Computed values

Calculations on Co4 Mn1 Ta1 (space group F-43m, #216) with r²SCAN yield a volume of 12.3 A^3/atom.

Calculations on Al2 Se1 Te2 (space group Imm2, #44) with HSE yield a calculated bandgap energy of 2.79 eV.

With r²SCAN, we obtain for Bi1 Ni2 S1 (space group Pmma, #51) a net magnetization of 0.00 μB/atom.

Calculations on Ti1 V7 (space group R-3m, #166) with derived from PBEsol and from the RPA on formation and cohesion (on r2SCAN's orbitals) yield a shift in formation energy E_f on going from DFT to RPA of 0.011 eV per atom.

With r2SCAN+U, we obtain for Mn4 O8 Sr1 (space group C2/m, #12) a volume of 13.9 A^3/atom.

Calculations on inverse trirutile V2WO6 with r2SCAN+rVV10 yield a ΔEf of -2.59 eV per atom.

With r²SCAN, we obtain for the (110) surface of YAl3N4 (space group P-43m) an ionization potential of 5.20 eV.

Calculations on Gd3Cu3Sb4 (space group I-43d) with r²SCAN yield a ΔEf of -0.82 eV per atom.

With r²SCAN, we obtain for Ba1 Bi6 O20 V4(-211) surface (space group P-1, #2) (remark: perhaps lowered by a distortion) a surface energy σ of 0.47 J/m2.

With r²SCAN, we obtain for As1 Na1 O4 Sr1 (space group P61, #169) a volume of 15.0 A^3/atom.

Calculations on Ge2 La3 Si2 (space group C2/m, #12) with r²SCAN yield a net magnetization of 0.00 μB/atom.

Calculations on SrCaB5O9Cl·H2O (space group P1) with diffusion Monte Carlo on cohesion (with LDA's fixed nodes) yield an atomisation energy per atom calculated with diffusion QMC of 6.02 eV per atom.